Computed values

CaO8SrY4 (#38) / HSE06 / calculated bandgap: 4.65 eV
PdAuIn2 (Fm-3m), (110) surface, 7.0 Å film / PBEsol / calculated bandgap: 0.00 eV